Simulation summary

r²SCAN run on Tc2Si (#62) finished: formation energy = -0.27 eV/atom
r2SCANh run on TiTaSbO6 (#9) finished: formation energy = -2.73 eV/atom
r²SCAN run on bilayer perovskite Sr3Rh2O7 finished: formation energy = -2.06 eV/atom
r2SCAN+U run on W3O8 (#55) finished: formation energy = -2.14 eV/atom [experimental value: W3O8 (phase not stated): formation enthalpy = -2232.2 kJ/mol, or -2.1032 eV/atom (298 K)]
r²SCAN run on Y8As3S4 (#12) finished: formation energy = -1.94 eV/atom
r²SCAN run on Os2Ge3 (#60) finished: formation energy = -0.06 eV/atom
HSE06 run on Sr3Al2O6 (P1) finished: formation energy = -2.93 eV/atom [experimental value: Sr3Al2O6 (Pa-3): formation enthalpy = -844.79 kcal/mol (298 K)]
HSE06 run on Ho5Pt2Te2 (#64) finished: formation energy = -1.36 eV/atom